{"formula": "diamond cubic Si", "sg": "Fd-3m", "case": "Cu on Si's site, charge +1, spin 1, about C3v symmetry, nucleus: Si with 4 Si at 2.35 to 2.38 Å, 5.87 Å from the atom with the most spin, mean of 3 alike", "xc": "DD-PBE0 on HSE06 geometries", "remark": "the ground state is unsure; the isotropic part lacks core polarization", "²⁹Si isotropic hyperfine coupling constant [MHz]": -4.45, "anisotropic part b of the silicon-29 hyperfine interaction (where A∥ = a + 2b) [MHz]": -1.68}
{"formula": "β-trisilicon tetranitride", "sg": "P63/m", "case": "substitutional Al impurity at the Si site (AlSi), charge 0, spin 1/2, about Cs symmetry, nucleus: Si with 4 N at 1.72 to 1.74 Å, 4.31 Å from the atom with the most spin, mean of 2 alike", "xc": "PBEsol on HSE06 geometries", "remark": "the isotropic part lacks core polarization", "²⁹Si isotropic hyperfine coupling constant [MHz]": 1.59, "anisotropic part b of the silicon-29 hyperfine interaction (where A∥ = a + 2b) [MHz]": -0.09}
{"formula": "4H-carborundum", "case": "complex formed by interstitial H and a Si-on-C antisite defect (H_i–Si_C), 4H polytype, charge 0, spin 1/2, on the hexagonal site of C, about Cs symmetry, nucleus: Si with 3 C at 1.85 to 1.88 Å and 1 Si at 2.19 Å, 3.81 Å from the atom with the most spin", "xc": "DFT-HSE06", "remark": "this charge is never the stable one; the isotropic part lacks core polarization", "²⁹Si isotropic hyperfine coupling constant [MHz]": -139, "anisotropic part b of the silicon-29 hyperfine interaction (where A∥ = a + 2b) [MHz]": -23.1}
{"formula": "α-quartz SiO2", "sg": "P3221", "case": "As on Si's site next to N on O's site, charge +1, spin 1/2, about C1 symmetry, nucleus: Si with 3 O at 1.59 to 1.60 Å and 1 N at 1.76 Å, 1.76 Å from the atom with the most spin", "xc": "DFT-HSE06", "remark": "the isotropic part lacks core polarization", "²⁹Si isotropic hyperfine coupling constant [MHz]": 31.3, "anisotropic part b of the silicon-29 hyperfine interaction (where A∥ = a + 2b) [MHz]": -0.27}